First-principles data

| Compound | Space group | System | Method | Remark | Result |
|---|---|---|---|---|---|
| TaRh3 | R-3m | (0001) surface, 11.0 Å film | PBEsol | - | E_vac − EF 5.04 eV |
| CaPbZn | #186 | (10-10) facet, 12.2 Å film | r2SCAN | - | average nearest-neighbour interatomic distance 2.895 Å; height difference between the highest and lowest nuclei in the film 11.33 Å; minimum distance between any two atoms 2.747 Å |
| BiBr6CsLi2 | #148 | (11-20) facet, 3.5 Å film | HISS | doubtful: it includes the strain energy of another functional's geometry | surface energy γ 0.20 J m-2 |
| Ge2V3W3 | #155 | (10-10) facet, 3.9 Å film | r2SCAN | - | density of states N(E) averaged over approximately EF ± 0.2 eV 0.911 states/eV per atom |